formula	space group	system	theory	remark	result
gas-phase dissociative ionization e⁻ + SiF3(hfac) → SiF3 + hfac⁺ (rearranged) + 2 e⁻	-	hfac: hexafluoroacetylacetonato	ωB97M-V//ωB97X-D3(BJ)	not checked against measurements	0 K thermochemical limit for the reaction 14.70 eV
pseudomorphic Co/Cu(110)	-	-	r2SCAN+rVV10	this method missed its lab check on wetting	binding energy per atom of the first monolayer relative to free atoms (positive = bound) 4.21 eV; subsurface burial energy of the first monolayer, per atom (negative if burial is favored) -0.19 eV
removal of one neutral chlorine atom from MoHCl₃⁺ in vacuum to leave MoHCl₂⁺	-	-	ωB97M-V//ωB97X-D3(BJ)	not checked against measurements	0 K dissociation energy 3.63 eV
B solute at the fcc Ir Σ3 (111)[1-10] STGB (coherent twin)	-	interstitial, 3.12 solute atoms/nm²	r2SCAN + Landauer transport	this method missed its lab check on pure metals' clean boundaries; the solute hardly binds there; the solute's site lies off the boundary plane; may not be converged	change in specific resistance relative to the clean grain boundary 0.0762 fΩ m²; RA 0.174 fΩ m²; mean electron reflection probability 24.8 %; G/A (Landauer) 1.425 ×10¹⁵ S/m²
hydroxylated α-Al₂O₃ substrate, (0001) face, bridging OH site density 15.3 nm⁻²	-	reaction O-MoCl4* + H2O → O-MoCl3(OH)* + HCl (co-reactant's ligand exchange; following O-H* + MoCl5 → O-MoCl4* + HCl; the grafted Mo is bonded to one O of the surface), 1.37 nm² surface cell	transition-state theory on r2SCAN+rVV10	this method missed its lab check on barriers; the products lie above the transition state	log10(rate/s⁻¹) per free site from the gas at 1 Torr, 100 °C 0.4; log10(rate/s⁻¹) per free site from the gas at 1 Torr, 200 °C 0.7; log10(rate/s⁻¹) per free site from the gas at 1 Torr, 300 °C 0.9; log10(rate/s⁻¹) per free site from the gas at 1 Torr, 400 °C 1.1; log10 of the rate constant in s⁻¹ from the adsorbed state at 100 °C 1.4; log10 of the rate constant in s⁻¹ from the adsorbed state at 200 °C 3.7
reduced-density amorphous InGaZnO₄ (ρ = 5.24 g cm⁻³)	-	In atom (bonded to 5 O; to 4 O without the defect; 3.40 Å from the defect) at an O vacancy (charge +2; the missing O was bonded to 1 In, 1 Ga and 1 Zn; nearest metals Zn at 2.2 Å, Ga at 3.0 Å, Zn at 3.4 Å, In at 3.4 Å and Zn at 3.4 Å)	HSE06 on r2SCAN geometries	such values missed their lab check, which had only other elements; a learned potential made the glass; the structure isn't a minimum in HSE06; includes a lasting rearrangement of the glass	indium-115 quadrupolar coupling C_Q 257 MHz
clean Si(001)-2×1, strained by +1.5% in its plane	-	reaction GeH4(g) → GeH3* + H* (dissociative adsorption) at the two atoms of one dimer (bare Si and bare Si), 2.44 nm² cell	r2SCAN+rVV10	-	zero-point correction to Ea from the adsorbed state -0.03 eV; ZPE contribution to the saddle-point energy relative to the separated reactants 0.00 eV; zero-point correction to E_ads before reaction 0.03 eV; zero-point vibrational energy (ZPVE) correction to the reaction energy of the product relative to the separated reactants 0.05 eV
polar orthorhombic (Pca21) ZrO2 with Sb on 6.25% of the cation sites and compensating vacancies on 1.56% of the O sites	-	stress-free, one quasi-random Zr30Sb2O63 cell, single domain, axis 1 the long one and 3 along the polarization as counted from fluorite	PBEsol	not checked against measurements	elastic constant C44 78 GPa; elastic constant C55 78 GPa; elastic constant C66 107 GPa
gas-phase fragmentation of CF₃CHF⁺ to H⁺ and neutral CF₃CF	-	parent molecule: 1,2,2,2-tetrafluoroethyl radical	ωB97M-V//ωB97X-D3(BJ)	not checked against measurements	0 K dissociation energy 7.96 eV
amorphous In-Ga-Zn oxide (In:Ga:Zn = 3:1:1)	-	Ga atom (bonded to 5 O at 1.90 to 2.05 Å), defect-free, quenched sample 1	HSE06 on r2SCAN geometries	such values missed their lab check; a learned potential made the glass	⁷¹Ga C_Q 16.7 MHz
SiCl₂N(C(CH₃)(NCH₃))(CH₃)* → Me-amd* + SiCl₂* on the Si-terminated CoSi₂(111) surface	-	Me-amd: N,N'-dimethylacetamidinate	harmonic transition-state theory on r2SCAN+rVV10//rev-vdW-DF2	the same calculation in rev-vdW-DF2 missed its lab check on barriers	200 °C forward rate constant, log10(k/s⁻¹) 5.0; 300 °C forward rate constant, log10(k/s⁻¹) 6.3; 400 °C forward rate constant, log10(k/s⁻¹) 7.2; log10 of the reverse rate constant in s⁻¹ at 300 °C, per site at unit coverages 7.5
amorphous oxide of In and Ga in the atomic ratio 1:5	-	Ga atom (bonded to 4 O; 3.53 Å from the defect) at an O vacancy (charge 0; the missing O was bonded to 3 Ga; nearest metals Ga at 1.5 Å, Ga at 1.8 Å, Ga at 2.1 Å, Ga at 3.2 Å and Ga at 3.5 Å)	LAK on r2SCAN geometries	such values missed their lab check; a learned potential made the glass	⁷¹Ga C_Q -16.8 MHz
β-Si3N4(0001) with 6.0 NH2 and 6.0 NH per nm²	-	etch step (*N)2SnF2 + HCl(g) → (*N)SnClF2 + *NH (HCl breaking the Sn-N back bond; once the site has reacted with 1 HF; Sn in place of the reacting Si atom; the site also has a dative bond to *NH2), 1.50 nm² cell	r2SCAN+rVV10	this method missed its lab check on barriers; a higher saddle may lie on the way	ΔETS vs. isolated reactants 1.89 eV; backward barrier from a reaction intermediate 2.45 eV
the gas-phase reaction Mn(acac)2 → Mn(acac) + acac	-	acac: acetylacetonato	ωB97M-V//PBE0-D3(BJ)	not checked against measurements	bond dissociation enthalpy at 298 K 449.1 kJ mol⁻¹; ΔrG (298 K, 1 bar) 388 kJ mol⁻¹; ΔrG (500 K, 1 bar) 345 kJ mol⁻¹; ΔrG (700 K, 1 bar) 302 kJ mol⁻¹
LuNi₄P₂	#136	r2SCAN-optimized geometry	HSE06	-	resistivity–mean free path product for transport along a, constant-λ approximation 14.5 ×10⁻¹⁶ Ω m²; ρ₀λ product along c (constant mean free path approximation) 17.2 ×10⁻¹⁶ Ω m²; ρ·λ (constant-MFP model, with ρ taken as 3/Tr σ) 15.3 ×10⁻¹⁶ Ω m²
dangling bond of Si3≡C• type near the SiO₂ interface with both polar faces of 4H-SiC (model 4)	-	0.8 Å into the 4H-SiC from interface 2, the C face, (000-1), of 4H-SiC against SiO2, total charge 0, reaction: C• + H2 → C-H + H	r2SCAN + harmonic transition-state theory	one path at one site in one model; the products have a lower arrangement; only H's modes are counted; no tunnelling; the same calculation in HSE06 missed its lab check	hydrogen-to-deuterium isotope effect on the backward reaction rate at 125 °C 2.5; hydrogen-to-deuterium isotope effect on the backward reaction rate at 400 °C 1.9